Simulation summary

At the r²SCAN+U level, Fe₄GeO₈ (space group C2/m, No. 12) shows a nearest-neighbour Ge–O distance of 1.84 angstrom and a nearest-neighbour Fe–O distance of 1.85 angstrom.

According to r²SCAN, Ca8Zn2Sn (space group Imm2) has a nearest-neighbour Ca–Zn distance of 3.09 angstrom and a nearest-neighbour Ca–Sn distance of 3.15 angstrom.